Calculated properties

1. aminated monoclinic HfO₂(001) slab with 3.8 NH₂ and 3.8 OH per nm², both in bridge sites, O atom (bonded to H and C, and to Hf of the surface; accepting an H bond from N, donating an H bond to O) of intact adsorbed MeOH, coverage 0.95 per nm²: r²SCAN on r²SCAN+rVV10 geometries (remark: the surface is metastable, as it has a lower form) ground-state partial charge on O from Bader analysis -1.26 e, Bader atomic charge q(O) in the core-hole final state, hole charge counted -0.81 e, gain in QTAIM electron population of the adsorbate due to the core hole (exaggerates the charge transfer) 0.18
2. F-covered AlN(0001) (3 F per 4 topmost Al), O atom (bonded to H and C, and to Al of the surface; donating an H bond to F) of intact adsorbed acetylacetone (enol), coverage 1.00 per nm²: r²SCAN on r²SCAN+rVV10 geometries (remark: the slab has an unscreened polarization field; a bond of the surface opens) ground-state partial charge on O from Bader analysis -1.35 e, Bader atomic charge q(O) in the core-hole final state, hole charge counted -0.83 e, gain in QTAIM electron population of the adsorbate due to the core hole (exaggerates the charge transfer) 0.15
3. ZrHfO₄ [Pc, no. 7], Ta at the Hf position paired with a vacant O site, polar orthorhombic phase, Hf and Zr in alternate (001) planes, charge +1, on the O site with 2 Hf at 2.13 to 2.25 Å and 2 Zr at 2.13 to 2.26 Å: r²SCAN Bader charge of one O atom 4.5 Å from the defect center -1.32 e
4. β-Ga₂O₃, Ca at the Ga position paired with a Li interstitial, charge 0, on the Ga site with 6 O at 1.94 to 2.07 Å: r²SCAN Bader charge of one O atom 0.6 Å from the defect center -1.36 e, Bader charge of one Ga atom 1.9 Å from the defect center 1.98 e, Bader charge of one Ga atom 2.3 Å from the defect center 1.89 e, Bader charge of one O atom 2.4 Å from the defect center -1.33 e, Bader charge of one O atom 2.5 Å from the defect center -1.32 e, Bader charge of one O atom 2.7 Å from the defect center -1.33 e
5. monoclinic ZrO₂ [P2₁/c, no. 14], Ga at the Zr position paired with Ta at the Zr position, charge 0, atom: O with 1 Ga at 2.02 Å, 1 Ta at 2.05 Å and 1 Zr at 2.13 Å, 2.0 Å from the defect: r²SCAN ground-state q_Bader(O) -1.27 e, Bader charge difference Δq of O (defective minus pristine crystal) 0.03 e
6. SiO₂(101) (α-cristobalite, single SiOH: 4.9 nm⁻²), surface O atom (bonded to H and Si, and to Zr of the adsorbate; level with the adsorbate-free surface's top heavy atom) beside reacted Zr(OiPr)4 (turned into C12H29O4Zr (with H from the slab, on O)), coverage 0.61 per nm²: r²SCAN on r²SCAN+rVV10 geometries (remark: other products may be lower) ground-state partial charge on O from Bader analysis -1.48 e, Bader atomic charge q(O) in the core-hole final state, hole charge counted -0.91 e
7. bixbyite Y₂O₃, Cu at the Y position, charge -2, on the Y site with 6 O at 2.25 to 2.33 Å, atom: O with 3 Y at 2.13 to 2.22 Å, 2.6 Å from the defect: r²SCAN ground-state q_Bader(O) -1.43 e, Bader charge difference Δq of O (defective minus pristine crystal) 0.04 e
8. clean (100)-oriented TiN surface, O atom (bonded to C and Si, and to Ti of the surface; O-C 1.42 Å, O-Si 1.78 Å, O-surface Ti 2.10 Å; one of 2 alike) of intact adsorbed Si(OEt)4, coverage 0.86 per nm²: r²SCAN on r²SCAN+rVV10 geometries ground-state partial charge on O from Bader analysis -1.36 e
9. a-Al₂O₃ between two W(110) contacts (6.2 extra O/nm²), O atom (bonded to 3 Al at 1.78 to 1.92 Å; 2.5 Å from the defect's centre; 3.7 Å into the amorphous Al2O3 from the electrode's outer plane) at an O vacancy (1.4 Å outside the electrode's outer plane) in a stack: r²SCAN (remark: one small model of the interface; the stack has a lower, rebuilt form) Bader partial charge q of oxygen (ground state) -1.73 e, number of electrons gained by the core-ionized atom in bands within ~1 eV of EF 0.00
10. hydroxyl-terminated α-Al₂O₃(0001) at a bridging OH coverage of 15.3 nm⁻², O atom (in C4H10AlO4; bonded to 2 O) of the adsorbed product of the step O-AlMe(OiPr)* + O3 → O-AlMe(OCMe2-OOOH)* (earlier: AlMe2(OiPr) monomer binds at O-H and loses Me as CH4), coverage 0.73 per nm²: r²SCAN on r²SCAN+rVV10 geometries (remark: the product may have lower forms; less sure, as electrons probably drifted into a level that the hole pulls down) Bader atomic charge q(O) in the core-hole final state, hole charge counted 0.02 e, gain in QTAIM electron population of the adsorbate due to the core hole (exaggerates the charge transfer) 0.15
11. anatase TiO₂ [I4₁/amd, no. 141], Bi at the Ti position, charge -1, atom: O with 2 Ti at 1.91 to 1.95 Å and 1 Bi at 2.30 Å, 2.3 Å from the defect: r²SCAN ground-state q_Bader(O) -1.17 e, Bader charge difference Δq of O (defective minus pristine crystal) -0.01 e
12. ZrSiO₄ [I4₁/amd, no. 141], P at the Si position paired with a vacant O site, charge -3, atom: O with 1 P at 1.68 Å and 2 Zr at 2.16 to 2.36 Å, 1.5 Å from the defect: r²SCAN ground-state q_Bader(O) -1.41 e, Bader charge difference Δq of O (defective minus pristine crystal) 0.07 e
13. hydroxylated hexagonal La₂O₃(0001) (10.0 OH/nm²), surface O atom (bonded to 2 La, and to Hf of the adsorbate; accepting an H bond from O; 0.1 Å above the adsorbate-free surface's top heavy atom) beside the adsorbed product of the step O-H* + O-Hf(C5H5)(NMe2)2* → (O)2Hf(C5H5)(NMe2)* + HNMe2 (earlier: HfCp(NMe2)3 binds at O-H and loses NMe2 as HNMe2), coverage 0.83 per nm²: r²SCAN on r²SCAN+rVV10 geometries (remark: one of several forms of this termination; the surface is metastable, as it has a lower form; the product may have lower forms) ground-state partial charge on O from Bader analysis -1.28 e
14. rutile GeO2 [P42/mnm], Al on Ge's site next to F on O's site, charge 0, atom: O with 2 Ge at 1.86 to 1.87 Å and 1 Al at 1.87 Å, 1.9 Å from the defect: r²SCAN ground-state q_Bader(O) -1.39 e, Bader charge difference Δq of O (defective minus pristine crystal) -0.10 e
15. cubic Sc₂O₃, Mg at the Sc position paired with N at the O position, charge 0, on the Sc site with 6 O at 2.08 to 2.16 Å: r²SCAN partial charge q from Bader analysis of one O atom 3.0 Å away from the defect center, the higher in signed value of 2 types there -1.01 e, Bader charge of one O atom 3.2 Å from the defect center -1.38 e, Bader charge of one O atom 3.5 Å from the defect center -1.42 e, Bader charge of one Sc atom 3.6 Å from the defect center 2.07 e, Bader charge of one O atom 3.9 Å from the defect center -1.36 e, Bader charge of one O atom 4.0 Å from the defect center -1.36 e
16. hydroxylated MgO(111), with 13.1 bridging OH per nm², surface O atom (bonded to H and 3 Mg, and to Mg of the adsorbate; 0.1 Å above the adsorbate-free surface's top heavy atom; one of 2 alike) beside the adsorbed product of the step O-Mg(C5H5)* + O3 → O-Mg(C5H5O3)* (earlier: MgCp2 binds at O-H and loses Cp as CpH), coverage 1.09 per nm²: r²SCAN on r²SCAN+rVV10 geometries (remark: the product may have lower forms) ground-state partial charge on O from Bader analysis -1.49 e, Bader atomic charge q(O) in the core-hole final state, hole charge counted -0.90 e, spread of the O 1s initial-state shifts across like atoms (highest minus lowest) 0.22 eV